First-principles data

crystal, system, method, remark, result
amorphous InGaZnO4 (cooled at 270 K/ps), "Zn atom (bonded to 5 O; 3.91 Å from the defect) at interstitial H (charge -1; as H on metal; nearest metals Ga at 1.7 Å, Zn at 1.8 Å, Zn at 2.6 Å, In at 3.0 Å and Ga at 3.1 Å)", HSE06 on r2SCAN geometries, such values missed their lab check; a learned potential made the glass; usually not the lowest form at this charge, C_Q (e²qQ/h) of ⁶⁷Zn 26.0 MHz
"In-Ga-Zn oxide (amorphous, 1:3:6 metal atomic ratio)", "Zn atom (bonded to 4 O at 1.93 to 2.22 Å), quenched structure 4, no defects", r²SCAN, such values missed their lab check; a learned potential made the glass, C_Q (e²qQ/h) of ⁶⁷Zn 36.7 MHz; quadrupole asymmetry parameter η 0.52
"In-Ga-Zn oxide (amorphous, 1:1:4 metal atomic ratio)", "Zn atom (bonded to 4 O; 2.81 Å from the defect) at an O vacancy holding one H (charge -1; as H on metal; the missing O was bonded to 4 Zn; nearest metals Zn at 1.9 Å, Zn at 2.1 Å, Zn at 2.1 Å, Zn at 2.8 Å and Zn at 3.0 Å)", r²SCAN, "such values missed their lab check; a learned potential made the glass; it may ionize in a larger cell; metals trap two of the electrons, and in HSE06 such forms are almost never as stable as charge +1", C_Q (e²qQ/h) of ⁶⁷Zn 20.3 MHz; quadrupole asymmetry parameter η 0.17